DFT results

the Ti-Ta-Zn compound Ti2TaZn (No. 123) was studied in r²SCAN, where its resistivity–mean free path product along the worst axis equals 18.6 ×10⁻¹⁶ Ω m² and its current spin polarisation P equals 14 %.
Within r²SCAN+U, Ba2NiRuO6 (barium nickel ruthenium oxide) (No. 166) is found to have a resistivity–mean free path product along the worst axis of 73.4 ×10⁻¹⁶ Ω m² and a current spin polarisation P of 100 %.
Within r²SCAN, Cu3AmTe3 (R-3) is found to have a resistivity–mean free path product along the worst axis of 41.7 ×10⁻¹⁶ Ω m² and a current spin polarisation P of 50 %.
Within r²SCAN, Ba2Mg4Ge3Si (No. 115) is found to have a resistivity–mean free path product along the worst axis of 744 ×10⁻¹⁶ Ω m².
LaMnRuGe2 (lanthanum manganese ruthenium germanide) (No. 119) was studied in r²SCAN, where its resistivity–mean free path product along the worst axis equals 27.5 ×10⁻¹⁶ Ω m² and its current spin polarisation P equals 39 %.
the Sc-Cu-Ga compound Sc5Cu4Ga (No. 123) was studied in r²SCAN, where its resistivity–mean free path product along the worst axis equals 16.5 ×10⁻¹⁶ Ω m².
the W-Fe-Ir compound WFeIr2 (No. 47) was studied in r²SCAN, where its resistivity–mean free path product along the worst axis equals 11.4 ×10⁻¹⁶ Ω m² and its current spin polarisation P equals 10 %.
MoCoNi6 (Amm2) was studied in r²SCAN, where its resistivity–mean free path product along the worst axis equals 16.1 ×10⁻¹⁶ Ω m² and its current spin polarisation P equals -7 %.
Within r²SCAN, ScMn2BC (No. 63) is found to have a resistivity–mean free path product along the worst axis of 58.6 ×10⁻¹⁶ Ω m².
Within r²SCAN, La6Au3N2 (lanthanum gold nitride) (No. 139) is found to have a resistivity–mean free path product along the worst axis of 140 ×10⁻¹⁶ Ω m².
the Ni-Al compound Ni5Al3 (No. 65) was studied in r²SCAN, where its resistivity–mean free path product along the worst axis equals 18.8 ×10⁻¹⁶ Ω m².
Y2Ru5ZnB2 (yttrium ruthenium zinc boride) (No. 127) was studied in r²SCAN, where its resistivity–mean free path product along the worst axis equals 21.5 ×10⁻¹⁶ Ω m².
Ca2Pd5Ga4 (Fmmm) was studied in r²SCAN, where its resistivity–mean free path product along the worst axis equals 30.1 ×10⁻¹⁶ Ω m².
the Ce-Pd-Hg compound CePdHg (No. 189) was studied in r²SCAN, where its resistivity–mean free path product along the worst axis equals 22.5 ×10⁻¹⁶ Ω m².
Within r²SCAN, the Sr-Rh-Al compound SrRhAl6 (No. 123) is found to have a resistivity–mean free path product along the worst axis of 25.2 ×10⁻¹⁶ Ω m².
La2MgRh3P4 (lanthanum magnesium rhodium phosphide) (No. 115) was studied in r²SCAN, where its resistivity–mean free path product along the worst axis equals 41.3 ×10⁻¹⁶ Ω m².